First-principles data

GaSb (gallium antimonide), Sc_Ga defect, most favourable atomic arrangement for each defect charge by DFT (r2SCAN) (remark: not checked against measurements) => isotropic principal value of the elastic dipole (positive if it expands the crystal) (charge 0) 5.2 eV
CdTe (cadmium telluride), Sn_Cd defect, most favourable atomic arrangement for each defect charge by hybrid DFT (HSE06) (remark: not checked against measurements) => isotropic principal value of the elastic dipole (positive if it expands the crystal) (charge +2, Fermi level at the valence band top) 4.3 eV
cubic BAs [F-43m], interstitial Cr, in the lowest form on its migration path by DFT (PBEsol) (remark: not checked against measurements) => isotropic principal value of the elastic dipole (positive if it expands the crystal) (charge +1, Fermi level at the valence band top) 11.4 eV
zinc-blende AlAs [F-43m], Sn on Al's site, in its lowest form at each charge by DD-r²SCAN (remark: not checked against measurements) => isotropic principal value of the elastic dipole (positive if it expands the crystal) (charge +1, Fermi level at the valence band top) 4.6 eV
zinc-blende ZnS, Naᵢ defect, in the most stable geometry along its diffusion pathway by DFT (r2SCAN) (remark: not checked against measurements) => isotropic principal value of the elastic dipole (positive if it expands the crystal) (charge +1, Fermi level at the valence band top) 8.1 eV
ZnSe (zinc selenide), Al_Zn defect, most favourable atomic arrangement for each defect charge by DFT (r2SCAN) (remark: not checked against measurements) => isotropic principal value of the elastic dipole (positive if it expands the crystal) (charge +1, Fermi level at the valence band top) 1.7 eV
MgO (magnesium oxide), Sc_Mg–Hᵢ center, most favourable atomic arrangement for each defect charge by hybrid DFT (HSE06) (remark: not checked against measurements) => isotropic principal value of the elastic dipole (positive if it expands the crystal) (charge 0) 11.7 eV